First-principles data

[LAK on r²SCAN geometries] amorphous InGaZnO4 (cooled at 3 K/ps), Ga atom (bonded to 4 O; 2.54 Å from the defect) at interstitial H (charge -1; as a hydroxyl; nearest metals Zn at 2.4 Å, Ga at 2.5 Å, In at 2.6 Å, In at 2.7 Å and Zn at 3.0 Å) (remark: such values missed their lab check; a learned potential made the glass; it may ionize in a larger cell; metals trap two of the electrons, and in HSE06 such forms are almost never as stable as charge +1; includes a lasting rearrangement of the glass): ⁷¹Ga C_Q = 20.2 MHz